Within PBE0-D3(BJ)/SMD//B3LYP-D4, the aqueous cleavage of the Si-N bond of Si(NH2)2(OH)-NH2 (a cluster model of silicon nitride) by water (3 further explicit waters, in pure water, associative path) (remark: this method missed its lab check; the change with temperature is unreliable; ωB97M-V's Si-N barriers are far below those from measured etch rates) is found to have a log10 of the Eyring rate per bond in s⁻¹ (80 °C, in pure water) of 4.2 and a log10 of the Eyring rate per bond in s⁻¹ (160 °C, in pure water) of 4.2.
the Σ3 (110) twist grain boundary in diamond-cubic Ge was studied in r²SCAN, where its shortest Ge-Ge distance equals 2.38 Å.
one Ta atom on a free-standing octahedral (1T) TiS2 monolayer missing one S atom from its upper face (adsorbed from above) was studied in r²SCAN+rVV10 (remark: the atom pulls one of the sheet's from its place), where its Bader charge of Ta equals 1.25 e, its Hirshfeld moment of Ta equals 0.00 μB, its net spin moment equals 1 μB, its shortest Ta-S distance equals 2.27 Å and its shortest Ta-Ti distance equals 2.80 Å.
a Ru adatom on Ti(0001) was studied in RPBE (remark: the same calculation in r2SCAN+rVV10 missed its lab check on barriers), where its hopping diffusion barrier in the easiest direction equals 0.263 eV.
Within r²SCAN+rVV10, polar orthorhombic (Pca21) Hf0.5Zr0.5O2 with La on 6.25% of the cation sites and Ta on 6.25% of the cation sites (stress-free, one quasi-random Hf14Zr14La2Ta2O64 cell, lowest unconstrained path found for polarization reversal in 32 formula units) (remark: not checked against measurements) is found to have a switching barrier of 34.3 meV per formula unit.
the titanium–vanadium neutral-atom pair in isolation (lowest electronic state located, positive if the negative end points away from V) was studied in scalar-relativistic r²SCAN, where its dipole moment (0.5 Å apart) equals 0.59 D, its dipole moment (0.6 Å apart) equals -1.55 D, its dipole moment (0.7 Å apart) equals -2.01 D, its dipole moment (0.8 Å apart) equals -0.30 D, its dipole moment (0.9 Å apart) equals 0.29 D and its dipole moment (1 Å apart) equals 0.27 D.
Within transition-state theory on HSE06-D3(BJ)//r²SCAN+rVV10, the reaction Ru(tmm)(CO)3 → Ru(tmm)(CO)2* + CO (Ru(tmm)(CO)3 = tricarbonyl(trimethylenemethane)ruthenium) at a full inhibitor layer of methanesulfonic acid (bound by MeSO3H + NH2* → CH3SO3* + NH3; 3.4 per nm²) on amorphous Si3N4 with 4.3 NH2 and 4.3 NH per nm² (1.16 nm² cell, gas at 10 Pa) (remark: not checked against measurements; from a constrained structure, not a true saddle; its edge-sharing tetrahedra may be unusually reactive; one patch of a glass that a learned potential made; the slab has a lower form; with estimated vibrations) is found to have a log10 of the rate constant of the reaction from the adsorbed state in s⁻¹ (250 °C) of -24.0.
The reaction CH3* + H* → CH4(g) (recombinative desorption) at two top atoms that surface each other across a trough (Si-CH3 and Si-H) on H-terminated Si(110) except at the reaction site (A = 1.25 nm² per surface cell) was studied in transition-state theory on HSE06-D3(BJ)//r²SCAN+rVV10 with a CCSD(T) cluster correction (remark: r2SCAN+rVV10 missed its lab check on barriers), where its log10 of the rate constant of crossing the barrier in s⁻¹ (from the start of the path, 400 °C) equals -10.9, its log10 of the rate constant of crossing the barrier in s⁻¹ (from the start of the path, 600 °C) equals -5.3, its log10 of the rate constant of crossing the barrier in s⁻¹ (from the start of the path, 800 °C) equals -1.8 and its log10 of the rate constant of crossing the barrier in s⁻¹ (from the start of the path, 1000 °C) equals 0.6.
F on O's site next to N on O's site in θ-Al2O3 (space group C2/m) (in its lowest form at each charge) was studied in DD-r²SCAN (remark: not checked against measurements), where its transition level above valence band (0/-2) equals 7.84 eV, its pressure coefficient of the transition level's height above the valence band (0/-2) equals 16 meV/GPa and its pressure coefficient of the transition level's depth below the conduction band (0/-2) equals 29 meV/GPa.
(1-ethyl-1,4-cyclohexadiene)(ethylbenzene)ruthenium adsorbed on clean W(110) (A = 1.13 nm² per cell) was studied in RPBE//r²SCAN+rVV10 (remark: not checked against measurements; crowded by its periodic images; the adsorbed molecule has a nearly broken bond), where its molecular adsorption energy (negative if bound) equals -1.22 eV.
Within DD-PBE0, an O vacancy capturing one H in amorphous In-Zn-O (In:Zn = 1:1) (site-averaged, EF at the CBM, relative to ½O2 and ½H2) (remark: a learned potential made the glass; not checked against measurements) is found to have a formation energy (charge +1) of 2.86 eV.
Within ωB97M-V//ωB97X-D3(BJ), the gas-phase reaction Hf(CH3O)3Cp + Si(OH)(CH3)(OSiH3)2 → Hf(OSi(CH3)(OSiH3)2)(CH3O)3 + CpH (second reactant: a molecular model of a silanol beside a methyl; surface modeled: a low-k organosilicate) (remark: not checked against measurements) is found to have a reaction enthalpy at 298 K of -22.7 kJ/mol, a Gibbs energy of reaction at 100 °C and 1 bar of -10.0 kJ/mol, a Gibbs energy of reaction at 200 °C and 1 bar of -6.7 kJ/mol, a Gibbs energy of reaction at 300 °C and 1 bar of -3.3 kJ/mol and a Gibbs energy of reaction at 400 °C and 1 bar of 0.2 kJ/mol.
Within r²SCAN+rVV10, NH3 adsorbed at the bare WC(0001) surface terminated by W atoms (associative (non-dissociative) adsorption at 1.14 nm⁻²) is found to have a deformation energy of the surface of 0.08 eV, a deformation energy of the adsorbate of 0.01 eV, an interaction energy of the deformed adsorbate and surface of -1.42 eV, a nonlocal dispersion term of the adsorption energy of -0.18 eV, a zero-point energy change on adsorption of 0.12 eV and a highest harmonic wavenumber of the adsorbate of 3534 cm-1.
An O atom (bonded to 1 In and 2 Ga; 2.56 Å from the defect) at an O vacancy holding one H (charge +1; as H on metal; the missing O was bonded to 3 In and 1 Ga; nearest metals In at 2.2 Å, Ga at 2.3 Å, In at 2.3 Å, In at 2.7 Å and Ga at 3.6 Å) in glassy InGaZnO4 was studied in r²SCAN (remark: such values missed their lab check; a learned potential made the glass), where its quadrupole coupling C_Q of ¹⁷O equals 5.22 MHz and its field-gradient asymmetry η equals 0.69.
Within DFT-LDA, zinc blende Al0.83Sc0.17N doped with 2.08% In on the cation sites (cell and ions relaxed to zero stress, single Al39Sc8InN48 SQS cell) (remark: not checked against measurements) is found to have an energy relative to the wurtzite phase of 66.9 meV per formula unit.
cyclo[CH(SiI2)CHCHCHCH]* ⟶ cyclo[CH(SiI)CHCHCHCH]* + I* on CoSi2(111) with Si termination was studied in harmonic transition-state theory on RPBE//rev-vdW-DF2 (remark: the saddle has no imaginary mode on a rigid slab), where its log10 of the forward rate constant in s⁻¹ (200 °C) equals 13.0, its log10 of the forward rate constant in s⁻¹ (300 °C) equals 13.1, its log10 of the forward rate constant in s⁻¹ (400 °C) equals 13.1 and its log10 of the backward rate constant in s⁻¹ (300 °C, per site at unit coverages) equals 8.1.
Within r²SCAN on r²SCAN+rVV10 geometries, an Al atom (bonded to 2 C and Cl, and to O of the surface) of intact adsorbed AlMe2Cl on Ru(0001)-(2×2) with 0.25 ML of O in hcp sites (areal coverage of 0.99 per square nanometer) is found to have a Bader charge of Al (ground state) of 2.32 e, a Bader charge of Al (with the core hole, counting its charge) of 2.44 e and an adsorbate's gain of Bader electrons with the core hole (which overstates the charge transfer) of 0.38.
gas-phase ligand exchange between Pt(CH2CHCH2)2 and AlCl3 to form Pt(CH2CHCH2)Cl and Al(CH2CHCH2)Cl2 was studied in r²SCAN-D4//ωB97X-D3(BJ) (remark: not checked against measurements), where its reaction enthalpy at 298 K equals 111.2 kJ/mol.
the clean RuO2(110) surface was studied in PBEsol ΔSCF on r²SCAN+rVV10 geometries, where its core-level O 1s binding energy (interior line, in the bulk, from the Fermi level, calibrated to one measured line) equals 529.84 eV.
Within PBE0-D3(BJ) on r²SCAN+rVV10 geometries, the reaction Zr-O + H2O → Zr-OH + H-O of one molecule with one Zr-O bond in Zr2Al2O7 with an amorphous structure (minimum from a search over such bonds) (remark: the same calculation in r2SCAN+rVV10 missed its lab check on reaction energies; a learned potential made the glass; the search is unsure in glasses with a metal) is found to have a reaction energy (from the free gas and the empty glass, negative if favourable) of -0.87 eV.
Within r²SCAN+rVV10, the reaction O(g) → O(surface) on initially bare Pt(111), after adsorbing 30.0 O per nm² (0.80 nm² cell) (remark: this method missed its lab check; a rebuilt layer, which a real surface needn't reach; r2SCAN+rVV10's magnetism here may be an artefact) is found to have a mean reaction energy (from zero up to this coverage) of -3.72 eV.
Within CCSD(T)//ωB97X-D3(BJ), the addition reaction MoO2I2 + Si2H6 → MoO(SiH3O)(SiH3)I2 in the gas phase (remark: not checked against measurements; its basis overbinds saddles with such heavy atoms, so the barrier is probably too low) is found to have an activation enthalpy at 298 K (from separated reactants, singlet path) of 130.1 kJ/mol.
Rh(EtCp) adsorbed on Rh(111) precovered with 3.0 I per nm² (in-plane cell area 1.01 nm²) was studied in rev-vdW-DF2 (remark: this method missed its lab check on clean surfaces), where its formation energy (against Rh(s), CH4(g) and H2(g)) equals 6.09 eV and its change in adsorption energy from the clean surface (positive if weaker) equals 0.13 eV.
Si:Hf0.5Zr0.5O2, tetragonal P42/nmc, 3.12% cation-site substitution with 1.56% O-site vacancies that are not charge-compensated (cell and ions relaxed to zero stress, single Zr16Hf15SiO63 SQS cell) was studied in HSE06 on r²SCAN+rVV10 geometries (remark: not checked against measurements), where its calculated band gap (counting any defect levels) equals 2.21 eV.
Within rev-vdW-DF2//r²SCAN+rVV10, the reaction N-H* + Mo(NtBu)2(NMe2)2 → N-Mo(NtBu)(NHtBu)(NMe2)2* (Mo(NtBu)2(NMe2)2 = bis(tert-butylimido)bis(dimethylamido)molybdenum) on AlN(0001) slab in which three of every four top aluminum atoms carry NH2 and the fourth carries NH3 (A = 1.00 nm² per cell) (remark: r2SCAN+rVV10 missed its lab check on barriers; a lower path may exist; crowded by its periodic images; the polar slab has an unscreened field; the saddle may be that of another motion) is found to have an activation barrier (from the adsorbed state) of 2.05 eV and a transition-state energy (relative to the separated reactants) of 1.19 eV.
Within rev-vdW-DF2, MoOCl3 on Mo(110) (remark: this method missed its lab check on binding energies; some starts fell apart, so it may be short-lived) is found to have a harmonic free energy of adsorption at 10 Pa (200 °C) of -3.83 eV, a harmonic free energy of adsorption at 10 Pa (300 °C) of -3.53 eV and a harmonic free energy of adsorption at 10 Pa (400 °C) of -3.22 eV.
Within r²SCAN+rVV10, a free-standing (111) film of 6 cation layers cut from polar orthorhombic (Pca21) ZrO2 (polar axis c, 1×2 cell, with 2 × (OH⁻ added on the positive face and H⁺ added on the negative face) per 92 Å² cell) (remark: not checked against measurements) is found to have a mean bond length in cation layer 1 (counted from the polarization's positive face) of 2.152 Å, a mean bond length in cation layer 2 (counted from the polarization's positive face) of 2.148 Å, a mean bond length in cation layer 3 (counted from the polarization's positive face) of 2.149 Å, a mean bond length in cation layer 4 (counted from the polarization's positive face) of 2.148 Å, a mean bond length in cation layer 5 (counted from the polarization's positive face) of 2.147 Å and a mean bond length in cation layer 6 (counted from the polarization's positive face) of 2.125 Å.
Within r²SCAN-D4//ωB97X-D3(BJ), gaseous BCl3(OMe2) (name: trichloro(dimethyl ether)boron) (remark: not checked against measurements) is found to have a vertical ionization energy of 9.77 eV, an adiabatic ionization energy of 9.59 eV and an adiabatic electron affinity (the anion is in loosely held pieces) of 1.95 eV.
an interstitial N2 molecule in amorphous In-Ga-Zn oxide (In:Ga:Zn = 2:3:1) (at a void-edge site hosting molecular N2 at q = 0, neither N coordinated to a metal, EF = EC, N2 gas reference) was studied in HSE06 (relaxed in HSE06) (remark: a learned potential made the glass; not checked against measurements; without dispersion; one site in one model; includes a lasting rearrangement of the glass), where its formation energy (charge 0) equals 1.38 eV.
A B-on-As substitution in aluminum arsenide (charge state -2, free-carrier scattering neglected, defect concentration 1 × 10²⁰ cm⁻³, T = 300 K, RTA) was studied in HSE06 (partly with r²SCAN force constants) + T-matrix and Boltzmann transport (remark: the same calculation in r2SCAN missed its lab check on dopants that give free carriers; the defect's scattering is probably a little low), where its phonon frequency (below which 50% of the heat is carried) equals 1.8 THz and its phonon mean free path (below which 50% of the heat is carried) equals 380 nm.
the Σ99 (771)[1-10] symmetric tilt grain boundary in rock-salt TiN was studied in GGA-PBEsol (remark: not checked against measurements; a lower structure may exist), where its work of separation equals 3.10 J/m².
Within PBE0-D3(BJ), gaseous Al(CH3CH(CH2)CH3)3 is found to have a dipole moment of 0.19 D, a HOMO energy of -6.90 eV, a calculated HOMO-LUMO gap of 6.52 eV, a zero-point energy of 953.1 kJ/mol and a standard entropy at 298 K of 572 J/(mol K).